Calculated properties

Sn5Si3 (space group P3m1) (+1.5% biaxial strain in the (0001) plane) was studied in DFT (PBEsol), where its cell volume per atom equals 29.2 Å³ per atom.
Within DFT (PBE), B2PN (space group P-4m2) (external pressure of 2 GPa) (remark: without LO-TO splitting) is found to have a highest phonon wavenumber at q = 0 (without LO–TO splitting) of 904 cm-1.